Simulation summary

Zn2AgY3Mg3(10-10) surface (space group P-62m), film thickness 19.4 Å
functional: LDA
average DOS within approximately ±0.2 eV of the Fermi level: 1.056 states/eV per atom

Fe2Co (space group P-6m2), (11-20) surface, 7.3 Å film
functional: HSE06
remark: doubtful: the cells may differ in a second way, such as a distortion that only some of them made, so their differences needn't come from the stated change
average DOS within approximately ±0.2 eV of the Fermi level: 0.342 states/eV per atom
spin polarization around the Fermi energy: -14.29 %
largest local magnetic moment (spin contribution): 3.257 μ_B

MoTa2 (space group I4/mmm)
functional: rMS-RPBEl
average DOS within approximately ±0.2 eV of the Fermi level: 0.945 states/eV per atom
average vF: 4.867 10⁵ m/s

GaSc3O (space group Cmcm)
functional: HISS
average DOS within approximately ±0.2 eV of the Fermi level: 0.485 states/eV per atom

In2Au5(0 0 1) surface (space group C2/c), film thickness 3.8 Å
functional: HSE06
average DOS within approximately ±0.2 eV of the Fermi level: 0.211 states/eV per atom

GaCu4Pt(11-20) surface (space group P-3m1), film thickness 4.1 Å
functional: r²SCAN
remark: doubtful: the k-mesh, or the interpolation on it, may be too coarse
average DOS within approximately ±0.2 eV of the Fermi level: 0.507 states/eV per atom

FeHf4 (space group I4/m)
functional: LDA
average DOS within approximately ±0.2 eV of the Fermi level: 1.174 states/eV per atom
spin polarization around the Fermi energy: 0.85 %
largest local magnetic moment (spin contribution): 0.262 μ_B

CoIr2Ru, (100) slab, t_film ≈ 8 Å, surface ∥ parent {110}_tet, Ni replacing the outermost Ru
functional: PBEsol
remark: doubtful
average DOS within approximately ±0.2 eV of the Fermi level: 1.445 states/eV per atom
spin polarization around the Fermi energy: -8.59 %
largest local magnetic moment (spin contribution): 1.508 μ_B

Pt3Sn4 (space group C2/m), (001) surface, 16.2 Å film
functional: r²SCAN+SOC
average DOS within approximately ±0.2 eV of the Fermi level: 0.420 states/eV per atom

AgSr8(1 0 0) surface (space group I4/mmm), film thickness 20.5 Å
functional: optB88-vdW
average DOS within approximately ±0.2 eV of the Fermi level: 1.174 states/eV per atom

CaZnGa3 (space group I-4m2)
functional: r²SCAN+D4
average DOS within approximately ±0.2 eV of the Fermi level: 0.189 states/eV per atom

Pd6Ca2Si(0001) surface (space group R-3m), film thickness 10.1 Å
functional: r²SCAN
average DOS within approximately ±0.2 eV of the Fermi level: 0.297 states/eV per atom

SnNbTa (space group I4mm)
functional: HSEsol
average DOS within approximately ±0.2 eV of the Fermi level: 0.326 states/eV per atom
average vF: 5.862 10⁵ m/s

AlNiPt2Co2(0 1 0) surface (space group C2/m), film thickness 3.7 Å
functional: PBEsol
average DOS within approximately ±0.2 eV of the Fermi level: 1.202 states/eV per atom
spin polarization around the Fermi energy: -60.82 %
largest local magnetic moment (spin contribution): 1.767 μ_B

WNbTa2C2 (space group P3m1)
functional: HSE06
average DOS within approximately ±0.2 eV of the Fermi level: 0.263 states/eV per atom

RuNbGe(11-20) surface (space group P-6m2), film thickness 4.2 Å
functional: HSE06
remark: doubtful
average DOS within approximately ±0.2 eV of the Fermi level: 0.660 states/eV per atom

AlTi2C(11-20) surface (space group R3m), film thickness 4.5 Å
functional: LDA
average DOS within approximately ±0.2 eV of the Fermi level: 0.936 states/eV per atom

Au5Ag (space group Cmmm), (010) surface, 12.4 Å film
functional: HSE06
average DOS within approximately ±0.2 eV of the Fermi level: 0.252 states/eV per atom

Pd3ZrSc2(1 1 0) surface (space group P4/mmm), film thickness 9.1 Å
functional: r²SCAN
average DOS within approximately ±0.2 eV of the Fermi level: 0.784 states/eV per atom

IrTaSi(0 0 1) surface (space group Pnma), film thickness 7.3 Å
functional: r²SCAN+D3(BJ)
average DOS within approximately ±0.2 eV of the Fermi level: 0.574 states/eV per atom

Ni6SnTeSe (space group I4mm), (100) surface, 5.6 Å film
functional: HSE06
remark: doubtful: the cells may differ in a second way, such as a distortion that only some of them made, so their differences needn't come from the stated change
average DOS within approximately ±0.2 eV of the Fermi level: 0.307 states/eV per atom

InAgAuCa(1 1 0) surface (space group F-43m), film thickness 4.9 Å
functional: HSE06
average DOS within approximately ±0.2 eV of the Fermi level: 0.435 states/eV per atom

Ag2Au7 (space group P-31m)
functional: PBEsol
average DOS within approximately ±0.2 eV of the Fermi level: 0.257 states/eV per atom

FeCo2Pt5Ni2 (space group P2/m), (110) surface, 9.2 Å film
functional: r²SCAN
average DOS within approximately ±0.2 eV of the Fermi level: 0.799 states/eV per atom
spin polarization around the Fermi energy: -55.40 %
largest local magnetic moment (spin contribution): 3.498 μ_B

Co2BaSi2(1 0 1) surface (space group I4/mmm), film thickness 11.1 Å
functional: v2-sregTM
average DOS within approximately ±0.2 eV of the Fermi level: 0.475 states/eV per atom

AgIr2Mg6(11-20) surface (space group P-3m1), film thickness 6.8 Å
functional: LDA
average DOS within approximately ±0.2 eV of the Fermi level: 0.459 states/eV per atom

Al2Ni2Ru3Ti3(0 1 0) surface (space group Amm2), film thickness 4.1 Å
functional: PBEsol
average DOS within approximately ±0.2 eV of the Fermi level: 0.695 states/eV per atom

In3HfSc2(1 1 0) surface (space group P4/mmm), film thickness 4.5 Å
functional: PBEsol
average DOS within approximately ±0.2 eV of the Fermi level: 1.384 states/eV per atom

Mo3V2Nb4 (space group P-3m1)
functional: vdW-DF-cx
average DOS within approximately ±0.2 eV of the Fermi level: 1.026 states/eV per atom

dihafnium sulfide(11-20) surface (space group P-3m1), film thickness 10.3 Å
functional: PBEsol
average DOS within approximately ±0.2 eV of the Fermi level: 0.684 states/eV per atom

La8AgSn2 (space group C2/m), (010) surface, 8.0 Å film
functional: PBEsol
average DOS within approximately ±0.2 eV of the Fermi level: 1.346 states/eV per atom

IrGaGe2 (space group Cmcm), (010) surface, 12.8 Å film
functional: PBEsol
average DOS within approximately ±0.2 eV of the Fermi level: 0.377 states/eV per atom